Simulation summary

Crystal, Space group, Case, Theory, Remark, Result
PtLi₂H₆, "Fm3̄m, No. 225", V_H center, r²SCAN with HSE06 band edges, -, zero phonon line (hole capture at charge 0) 2.48 eV; relaxation energy (hole capture at charge 0) 1.31 eV; mean phonon energy (hole capture at charge 0) 82 meV; lower bound on the Huang Rhys factor (hole capture at charge 0) 16.1; classical barrier to nonradiative capture (hole capture at charge 0) 0.26 eV; emission peak if radiative (hole capture at charge 0) 1.17 eV
TiMg₃SrN₄, "I4₁/a, No. 88", "O_N center, site 16f at 0.08 0.08 0.94", r²SCAN with HSE06 band edges, further charges may be stable, unpaired electrons (charge +1) 0.00; unpaired electrons (charge 0) 1
ordered Mg₀.₂₅Hg₀.₂₅Zn₀.₅S, "I4̄2m, No. 121", Pm_Hg center, r²SCAN with HSE06 band edges, further charges may be stable; 4f levels left out, transition level above valence band (+1/-1) 2.62 eV; transition level below conduction band (+1/-1) 0.06 eV
ZnIr₄B₃, "Pmmm, No. 47", "(010) facet, outermost layer a half-occupied layer of Ir₂B, subsurface Ir₂ZnB₂", DFT (r2SCAN), -, work function 4.86 eV
RhEuSr₃O₆, "R3̄c, No. 167", "(022̄1) facet, outermost layer O, subsurface SrEuO (out of SrEuO₂) and O, from the bulk band edges", DFT (r2SCAN), -, electron affinity 2.87 eV
La3AlTiS7, P63, "(10-10) surface, ending in S over S and La", DFT (r2SCAN), -, moment within spheres of topmost atoms (Ti) 1.20 μB
In₂Ra₂O₅, "Ima2, No. 46", V_Ra center, r²SCAN with HSE06 band edges, -, unpaired electrons (charge -1) 1; unpaired electrons (charge -2) 0.00
TlZnSm, "P6₃/mmc, No. 194", "(112̄4) facet, outermost layer TlZnSm, subsurface TlZnSm", DFT (r2SCAN), -, surface energy 1.00 J/m²
BaNd2O4, Pnma, "neutral O vacancy, site 4c at 0.38 0.25 0.52, O-rich", DFT (r2SCAN), -, formation energy 6.68 eV
Zn₀.₈₇₅Pt₀.₁₂₅O, "P6₃mc, No. 186", disordered solid solution, DFT (r2SCAN), "The cell didn't keep the structure that is given, since its atoms moved up to 1.1 Å from their sites, so its values are those of a distorted form", mean sizes of spin moments in atomic spheres (Pt) 0.19 μB
CuPdBa₆, "P3̄1c, No. 163", "(101̄1) facet, outermost layer Ba, subsurface Ba and Cu and, on the other side, outermost layer Ba, subsurface Ba, Ba and Pd", DFT (r2SCAN), -, mean surface energy 0.41 J/m²; mean tensile surface stress averaged over directions 0.1 N/m
Ba2SrSeO6, Fm-3m, "interstitial H, in the growth that favours it most", r²SCAN with HSE06 band edges, further charges may be stable, formation energy with Fermi level at valence band top (charge +1) -0.47 eV; formation energy with Fermi level at valence band top (charge 0) 2.70 eV; formation energy with Fermi level at valence band top (charge -1) 5.71 eV
NaY3SiS7, P63, "(10-10) surface, ending in half a plane of Na over S, from the bulk band edges", DFT (r2SCAN), -, ionization energy 4.30 eV
ScMnGe, P-62m, "(0001) surface, ending in Mn3Ge2 over Sc3Ge", DFT (r2SCAN), -, work function 4.45 eV
Tb₄N₂Se₃, "C2/m, No. 12", "neutral V_N center, N-rich", DFT (r2SCAN), -, unrelaxed formation energy 4.35 eV
DyMg, Pm-3m, "(110) surface, ending in DyMg over DyMg", DFT (r2SCAN), -, surface energy 1.04 J/m²